Simulation summary

O vacancy near the interface between monoclinic HfO$_2$(001) and amorphous SiO$_2$, HfO$_2$ on top, layer: amorphous SiO$_2$, distance from interface 2: 6.2 Å, bonded atoms: 2 Si by TASK (remark: one site in one model; includes a wider rearrangement of the stack; not converged with the cell's size; the same calculation in HSE06 missed its lab check) -> defect level (+2/0) measured from the valence band edge of monoclinic HfO$_2$ 2.42 eV